Computed values

Calculations on a Ga atom (bonded to 4 O; 3.82 Å from the defect) at interstitial H (charge -1; as H on metal; nearest metals In at 1.8 Å, Ga at 2.8 Å, In at 3.1 Å, In at 3.1 Å and Zn at 3.2 Å) in a-InGaZnO4 at a low density of 4.75 g/cm³ with DFT (r2SCAN) (remark: such values missed their lab check; a learned potential made the glass; usually not the lowest form at this charge) yield a nuclear quadrupole coupling constant C_Q of ⁷¹Ga of -11.2 MHz and an asymmetry parameter of the nuclear quadrupole interaction of 0.70. With optB88-vdW on rev-vdW-DF2 geometries, we obtain for an ordered monolayer of the phosphonic acid C10H6F17O3P (R-PO(OH)2 → RPO3H* + H*, R = 1H,1H,2H,2H-perfluorodecyl, H* on a surface anion) on adsorbate-free monoclinic ZrO2(-111) surface (remark: this kind of calculation missed its lab check; at one density or more, protons moved, so the layer isn't quite the equation's product) a packing density with the lower energy per molecule (2.25 vs. 3.38) of 2.25 molecules/nm². Calculations on bis(cyclopentadienyl)ruthenium adsorbed on H-passivated 4H-SiC(0001) with one H atom per top-layer Si (0.98 nm² cell, gas at 10 Pa) with transition-state theory on optB88-vdW//r2SCAN+rVV10 (remark: not checked against measurements; on the hexagonally stacked one of this polytype's two terraces) yield a base-10 logarithm of the equilibrium fractional coverage of the intact adsorbate at 250 °C, without reactions of -7.9. With HSE06 (partly with r2SCAN force constants) + T-matrix and Boltzmann transport, we obtain for an Au-on-Si substitution (Au_Si) in β-Si3N4 (charge -3, Au relaxed off the site, no free-carrier scattering, 1e20 defects/cm³) (remark: the same calculation in r2SCAN missed its lab check on dopants that give free carriers; the defect's scattering is probably a little low; this method makes the pure crystal's conductivity far too high) a mean phonon-defect scattering rate τ⁻¹ at a frequency of 2 THz of 190 ns⁻¹, a mean phonon-defect scattering rate τ⁻¹ at a frequency of 3 THz of 250 ns⁻¹, a mean phonon-defect scattering rate τ⁻¹ at a frequency of 4 THz of 76 ns⁻¹, a mean phonon-defect scattering rate τ⁻¹ at a frequency of 6 THz of 210 ns⁻¹, a mean phonon-defect scattering rate τ⁻¹ at a frequency of 8 THz of 240 ns⁻¹ and a mean phonon-defect scattering rate τ⁻¹ at a frequency of 12 THz of 210 ns⁻¹. Calculations on a C atom (bonded to 3 H and Si; one of 3 alike) of intact adsorbed SiMe3(OEt) on pristine TiN(100) (coverage 0.86 per nm²) with r2SCAN+rVV10 yield a shortest C–H bond length of 1.09 Å, a maximum bond distance r_max(C–H) of 1.10 Å, a d(C–Si) of 1.86 Å and a vertical distance above the highest heavy atom of the adsorbate-free surface of 2.8 Å. Calculations on an O atom (bonded to 1 In and 3 Ga; 3.05 Å from the defect) at an O vacancy holding two H (charge +2; as one H on metal and a hydroxyl; the missing O was bonded to 1 In and 2 Ga; nearest metals Ga at 1.8 Å, In at 2.1 Å, Ga at 2.2 Å, In at 3.3 Å and Ga at 3.6 Å) in amorphous indium-gallium oxide (1:2 In:Ga) with LAK on r2SCAN geometries (remark: such values missed their lab check; a learned potential made the glass; the structure isn't a minimum in HSE06) yield a NQCC C_Q for ¹⁷O of 2.24 MHz. Calculations on the reaction SiBr* + H* → HBr* + Si* on Si-terminated C49-TiSi2(021) (axes a < c < b) with harmonic transition-state theory on RPBE//rev-vdW-DF2 yield a log10 k_fwd (s⁻¹ per site, unit coverages) at 200 °C of -2.8, a log10 k_fwd (s⁻¹ per site, unit coverages) at 300 °C of 0.0, a log10 k_fwd (s⁻¹ per site, unit coverages) at 400 °C of 2.0 and a lg(k_rev/s⁻¹) at 300 °C, site-normalised, unit coverages of 11.4. Calculations on one F atom on free-standing monolayer h-BN with a single B vacancy (where it lands) with r2SCAN+rVV10 yield an absolute height relative to the sheet midplane of 1.29 Å, a F Bader charge of -0.37 e, a magnetic moment in the PAW sphere of F of 0.00 μB, a closest F···N contact distance between guest and sheet of 1.42 Å, a largest atomic shift in the 2D host lattice of 0.78 Å and a total spin magnetic moment of 0.00 μ_B. Calculations on nitrogen incorporated in place of oxygen in an amorphous Ga-Zn-O network (Ga-to-Zn ratio of 5 to 1) (at an O site originally bonded to Ga at 1.83 Å, Ga at 1.84 Å, Ga at 1.92 Å) with hybrid DFT (HSE06) (remark: a learned potential made the glass; not checked against measurements, and a related check on crystals missed; a single hole may be bound too weakly; one site in one model) yield an effective U parameter (correlation energy) of -0.03 eV. Calculations on an Al-on-La substitution (Al_La) in hexagonal La2O3 (charge -1, spin 1/2, about Cs symmetry, nucleus: Al with 4 O at 1.79 to 1.81 Å, part of the defect, 3.92 Å from the atom with the most spin) with DD-PBE0 on HSE06 geometries (remark: the cell is far too small for this state) yield a ²⁷Al quadrupolar coupling constant of 8.75 MHz and an integrated spin magnetization in the atom's Voronoi volume of 0.004 electrons. Calculations on O vacancy in amorphous In–Ga–Zn–O with a cation ratio In:Ga:Zn of 1:1:4 (24 sampled sites that can trap electrons, Fermi level at the conduction band minimum) with DD-PBE0 (remark: a learned potential made the glass; not checked against measurements) yield a fraction of sites with stable charge state 0 of 83 % and a fraction of sites with stable charge state +2 of 17 %. Calculations on electron-impact cracking of VOCl gas to VCl⁺ + O + 2e⁻ with B2GP-PLYP-D3(BJ)//ωB97X-D3(BJ) (remark: not checked against measurements) yield a thermochemical threshold at 0 K of 14.05 eV.